DFT results

MS-B86bl run on ScZrRuIr in Imm2 finished: calculated energy gap = 0.0 eV
DFT (LDA) run on tetragonal BaIr4Si4(001) surface in I4/m, tetragonal, 4.1 Å film (remark: doubtful: it includes the strain energy of another functional's geometry) finished: E_surf = 1.9 J/m²
PET-OMat-S (machine-learned potential) run on orthorhombic CuHgSI(010) surface in Pna21, orthorhombic, 8.3 Å film finished: E_surf = 0.2 J/m²
DFT-PBEsol run on MgNbGa2 in P4/mmm, neutral Nb vacancy, 32-atom cell finished: mean density of states in a window of roughly ±0.4 eV centred on EF = 0.418 states/eV per atom
DFT-r2SCAN run on L12 PdCu3 in Pm-3m, cubic, Au-on-Cu substitution (Au_Cu), 8.33% Au finished: mean density of states in a window of roughly ±0.4 eV centred on EF = 0.334 states/eV per atom
EAM (force field) run on monoclinic Pd7Au5 in C2/m, monoclinic finished: volume per atom = 16 Å3/atom
DFT-r2SCAN run on ZrTa2N4 in Cmcm, neutral N vacancy (next to 2 Ta and 2 Zr), 42-atom cell finished: average outward movement of the atoms coordinating the defect site = -0.055 Å, maximum host-atom displacement Δr_max = 0.104 Å
r²SCAN+D3(BJ) run on tetragonal HfPtPd2(100) surface in I4/mmm, tetragonal, 7.9 Å film finished: vacuum work function = 4.3 eV
DFT-r2SCAN run on MgCd2Zn3Te6 in Pmm2, neutral Te vacancy (site 6 of 6), 24-atom cell, from the pure elements finished: defect formation enthalpy ΔHf = 2.9 eV
r²SCAN+D3(BJ) run on AgBC4N4 in P-43m, Ga substituting for N, 1 in 16 (remark: doubtful: it includes the strain energy of another functional's geometry) finished: energy of substitution = 3.8 eV
r²SCAN+D3(BJ)-ATM run on chalcopyrite copper aluminum diselenide in I-42d, tetragonal, Ag-on-Al substitution (Ag_Al), 1 in 8 (remark: doubtful) finished: cell spin magnetic moment = 0.285 Bohr magnetons, largest on-site spin moment = 0.018 Bohr magnetons
PBEsol+DMFT run on tetragonal Mn2NiGe in P4/mmm, tetragonal, neutral Mn-on-Ge antisite (Mn_Ge), 32-atom cell finished: max. long-lived d moment (PM state) = 3.541 Bohr magnetons, largest instantaneous d-shell magnetic moment = 3.708 Bohr magnetons
WC run on orthorhombic V5Au in Cmmm, orthorhombic, Ag-on-Au substitution (Ag_Au), 1 in 4 finished: mean density of states in a window of roughly ±0.4 eV centred on EF = 1.042 states/eV per atom
DFT-PBEsol run on cubic NbCr(110) surface in Pm-3m, cubic, 6.5 Å film finished: E_surf = 2.9 J/m²
vdW-DF-C09 run on chalcopyrite CdGeP2 in I-42d, Co substituting for Cd, 1 in 10 (remark: doubtful) finished: calculated largest Eg near the Fermi energy = 0.223 eV; vs observed: undoped CdGeP2 (chalcopyrite, I-42d): band gap 1.72 eV
DFT-HSE06 run on hilgardite-1A (Ca2H2B5O10Cl) in P1, neutral O vacancy (site 5 of 10), 40-atom cell, from the pure elements (remark: doubtful: it includes the strain energy of another functional's geometry) finished: defect formation enthalpy ΔHf = 6.3 eV
HSE03 run on hexagonal ScNbC2(11-20) surface in P63/mmc, hexagonal, 4.8 Å film (remark: doubtful: it includes the strain energy of another functional's geometry) finished: E_surf = 2.9 J/m²
r²SCAN-L run on Fr2BiF6, (10-11) slab, about 8 Å thick (on the ordered crystal's own axes) finished: vacuum work function = 6.1 eV
MGGAC run on trigonal SrPtWO6 in P312, trigonal, neutral F interstitial defect (F_i), 27-atom cell finished: cell spin magnetic moment = 1.001 Bohr magnetons, largest on-site spin moment = 0.452 Bohr magnetons
PBEsol+U run on BaOsCoO6 in P312, (11-20) surface, 5.1 Å film finished: net magnetization = 0.3 μ_B/atom
DFT-PBEsol run on Pt4Ni3Sn in I4/mmm finished: mean density of states in a window of roughly ±0.2 eV centred on EF = 1.234 states/eV per atom, spin polarization around the Fermi energy = -54.21 %, polycrystalline shear modulus in the Voigt-Reuss-Hill approximation = 77.30 GPa, Young's modulus (Voigt–Reuss–Hill average) = 208.9 GPa, elastic modulus C11 = 322.0 GPa, elastic modulus C12 = 186.2 GPa
DFT-HSE06 run on orthorhombic Cr3CN(110) surface in Cmcm, orthorhombic, 10.5 Å film finished: mean density of states in a window of roughly ±0.2 eV centred on EF = 0.467 states/eV per atom
PBEsol+SOC run on Mg3BN3 in P63/mmc, Ge substituting for N (4-fold site), 1 in 18 finished: cell spin magnetic moment = 1.002 Bohr magnetons, largest on-site spin moment = 0.277 Bohr magnetons, maximum on-site orbital magnetic moment (absolute value) = 0.051 Bohr magnetons
DFT (LDA) run on Mg3ZrCu8 in P3m1, Fe substituting for Cu (site 1 of 4), 1 in 24 (remark: doubtful: it includes the strain energy of another functional's geometry) finished: energy of substitution = 1.1 eV